First-principles data

[ωB97X-D3(BJ)] gaseous CuCl2⁺, singlet, rearranged, cation of: copper dichloride: d_min(Cu–Cl) = 2.357 angstrom, bond angle ∠(Cl–Cu–Cl) = 48 °